Within r²SCAN+rVV10, the Ca3PI3 (110) surface (I4132, cubic) (top layer a half layer of Ca2I4, then PI3, from the bulk band edges) is found to have an ionization potential (IP) of 5.33 eV.
Within HSE, the (001) facet of SrAl2O4 (strontium aluminate) (P21, monoclinic) (top layer AlO, then Al, from the bulk band edges) is found to have an ionization potential (IP) of 7.96 eV.
the Ca2TaN3 (010) surface (Cmc21, orthorhombic) (top layer N, then Ca2Ta, from the bulk band edges) was studied in HSE, where its ionization potential (IP) equals 4.23 eV.
The (010) surface of Ba2P2S6 (P21/c) (ending in half a plane of S over half a plane of S and P, from the bulk band edges) was studied in r²SCAN+rVV10, where its ionization potential (IP) equals 6.42 eV.